Computed values

At the r²SCAN on HSE06 geometries level, Rh_Sn in rutile tin(IV) oxide (charge 0, spin 1/2, about D2h symmetry, nucleus: Sn with 6 O at 2.06 to 2.07 Å, 5.87 Å from the atom with the most spin, mean of 4 alike) (remark: the isotropic part lacks core polarization) shows an a_iso(¹¹⁹Sn) of 2.92 MHz and an anisotropic ¹¹⁹Sn hyperfine coupling constant b (A∥ = a + 2b) of -0.06 MHz.